DFT results

Within WC, Nb at the Ti position (next to 8 Ti and 4 Zn) in Ti4AuZn (space group #123) (1 out of 16) (remark: doubtful: it includes the strain energy of another functional's geometry) is found to have a substitution energy of 0.42 eV.

Within DD-RSH-CAM, zincblende zinc sulphide (space group #216) is found to have a calculated widest band gap in the vicinity of the Fermi level of 4.073 eV and a calculated E_LUMO − E_HOMO of 4.073 eV. In experiments on it, the band gap is 3.68 eV (zinc blende, direct, bulk).

Re at the Si position in A15 trimolybdenum silicide (space group #223) (1 out of 8) was studied in PET-MAD-S 1.6 (machine-learned potential), where its substitution energy equals 1.58 eV.

Within SevenNet-l3i5 (machine-learned potential), Ba4PdAu (space group #15) (remark: without LO-TO splitting) is found to have a top zone-centre optical mode of 105 cm^-1.

Within r²SCAN, the (101) facet of ScAgAs2 (space group #129) (10.7 Å thick) is found to have a workfunction of 3.37 eV.

Within SOGGA, Ga substituting for Al (next to 6 Al, 2 Cu and 6 Ni) in CoNi3Cu2Al6 (space group Amm2) (1 in 12) is found to have a DOS within ~0.4 eV of EF of 0.393 states/eV per atom.

Within optPBE-vdW, the (11-20) facet of La2Pd2SiAs (space group #187) (10.7 Å thick) is found to have a workfunction of 3.90 eV.

Neutral interstitial Sn in SnSi5 (space group #36) (Sn-rich environment, 36 atoms per supercell) was studied in PBEsol, where its ΔEf equals 0.94 eV.

Within r²SCAN, Ag at the Cd position (site 2 of 3) in ordered Mg0.5Cd0.5S (space group #156) (1 out of 9) is found to have a substitution energy of 2.33 eV.

Within PBEsol, the (010) facet of CdZn4Se2Te3 (space group #8) (8.5 Å thick) is found to have an electron affinity of 3.70 eV.

WSi2C3 (space group I-4m2) was studied in HSE06, where its DOS within ~0.2 eV of EF equals 0.400 states/eV per atom.

ordered Mg0.75Zn0.25Se (space group #121) was studied in r²SCAN, where its modulus of rigidity (Hill average) equals 19.84 GPa, its E_VRH equals 52.95 GPa, its elastic tensor component C11 equals 68.80 GPa, its elastic tensor component C12 equals 45.40 GPa, its elastic tensor component C13 equals 45.62 GPa and its elastic tensor component C33 equals 68.36 GPa.

Within r²SCAN, C at the N position in La3NTe3 (space group #12) (1 out of 4) is found to have a calculated widest band gap in the vicinity of the Fermi level of 0.834 eV and a calculated E_LUMO − E_HOMO of 0.318 eV.

Within r2SCAN-L, Sc2AuAg3 (space group P4mm) is found to have a DOS within ~0.4 eV of EF of 0.406 states/eV per atom.

YCo2Si2 (space group #139) was studied in rev-vdW-DF2, where its calculated Eg equals 0.00 eV.

Within r²SCAN, Pt10InGa5 (space group P2/m) is found to have a bulk modulus K of 188 GPa.